Compound  Symmetry  Functional  Formation energy from the elements [eV/atom]
AgBr2  C2/m  HSEsol  -0.28
cubic bismuth ruthenium oxide  #227  PBEsol  -1.19
orthorhombic Ag1 Bi1 Eu1  #62  r2SCAN  -0.69
orthorhombic Li1 O4 Ti1 V1  #74  r2SCAN+U  -2.84